[r2SCAN meta-GGA] amorphous oxide of Ga and Zn in the atomic ratio 5:1, Ga atom (bonded to 5 O; 3.57 Å from the defect) at an O vacancy (charge +2; the missing O was bonded to 3 Ga; nearest metals Ga at 1.8 Å, Ga at 1.9 Å, Ga at 2.6 Å, Ga at 3.2 Å and Ga at 3.3 Å) (remark: not checked against measurements; a learned potential made the glass; includes a lasting rearrangement of the glass; without the cell's charged background, about 0.2 eV higher per unit of positive charge; with the core hole its sign may differ): initial-state contribution to the Ga 1s binding energy shift from the average over Ga atoms in the defect-free film = -0.03 eV, Ga 1s binding energy shift in the initial-state approximation, relative to the same atom without the defect = 0.20 eV
[DD-PBE0 on HSE06 geometries] cubic Y2O3 (Ia-3), vacancy of Y next to interstitial H, charge -1, spin 1/2, on the Y site with 6 O at a mean 2.28 Å, about C1 symmetry, nucleus: O with 3 Y at 2.15 to 2.19 Å, 3.25 Å from the atom with the most spin, mean of 2 alike (remark: this charge is never the stable one): ¹⁷O isotropic hyperfine coupling constant = -2.71 MHz, anisotropic ¹⁷O hyperfine coupling constant b (A∥ = a + 2b) = -3.12 MHz, oxygen-17 quadrupole coupling constant (QCC) = -1.44 MHz, integrated spin magnetization in the atom's Voronoi volume = 0.017 electrons
[r2SCAN meta-GGA] HfO2, tetragonal, S.G. P42/nmc, cation sites 6.25% Sc and 6.25% V, stress-free, one quasi-random Hf28Sc2V2O64 cell (remark: not checked against measurements; the tetragonal cell is distorted, and is tetragonal only on average; the cell is held, and may deform if free): direction-averaged optical permittivity = 4.85
[r2SCAN meta-GGA] rutile GeO2 (P42/mnm), N on O's site next to interstitial H, charge 0, Cs symmetry, local vibrational mode: the 3rd highest of 3, a bend or wag of H across its bond to N: harm. freq. = 1066 cm⁻¹, localised-mode wavenumber in the harmonic approximation for ¹⁵N rather than ¹⁴N on the defect's N site = 1063 cm⁻¹
[rev-vdW-DF2] outward diffusion of H at the TiN(100) surface, the most weakly bound atom of an adsorbed layer of 9.8 H atoms/nm² (7 per cell), with the others left on the surface, from its most stable site up to 2.15 Å deep to that on the surface (remark: not checked against measurements; metastable, as a structure with two adatoms bonded lies lower; the saddle leads to a state with another adatom moved; not the effective barrier, as the route passes a lower minimum that would trap the atom): saddle-point energy relative to the initial site, ZPE not included = 0.76 eV
[HSE06 on r2SCAN geometries] an extra Cr atom in hydrogenated amorphous silicon nitride (SiN:H) with 20% H, charge +2, Fermi level at mid-gap, mean over cells' lowest sites (remark: not checked against measurements; the glass is a bond-switching model; the guest binds to a flaw of the glass in some cells): formation energy with μ_Cr set to the energy of an isolated Cr atom = -1.61 eV
[ωB97X-D3(BJ)] the gas-phase ligand exchange TiHCpCl2 + BH3 → TiH2CpCl + BH2Cl: reacting Ti-Cl bond length in reactant 1 = 2.21 angstrom, Ti–Cl Mayer bond order in the first reactant (reacting bond) = 1.11, net charge on the Ti atom in reactant 1 by Hirshfeld partitioning = 0.33 e, second reactant's reacting B–H bond length = 1.20 angstrom, Mayer bond order (MBO) of the reactive B–H bond in the second reactant = 0.98, Hirshfeld partial charge on the B atom of the second reactant = 0.18 e
[r2SCAN with half a core hole] amorphous In-Ga-Zn oxide (In:Ga:Zn = 4:1:1), O atom (neighbours Ga at 1.92 Å (which has 4 O), In at 2.13 Å (6 O), In at 2.30 Å (6 O), In at 2.34 Å (6 O)), defect-free, quenched sample 6, 1 eV broadening, energy scale calibrated to ZnO's measured peak (remark: such values missed their lab check; a learned potential made the glass): photon energy at which the O K-edge absorption cross section first reaches 0.25 Mb = 531.87 eV, O K-edge absorption centroid position in the 528–548 eV window = 538.54 eV, O K-edge XAS peak position (1st of 2 peaks) = 533.9 eV, hν at the 2nd of 2 O K-edge absorption maxima = 538.7 eV